Simulation summary

InGaSe3 (P63/mmc) was studied in r2SCAN+D3(BJ), where its calculated band-gap energy equals 0.00 eV.
Within N12-SX, KRbNaBiF6 (F-43m, #216) is found to have a calculated band-gap energy of 6.48 eV.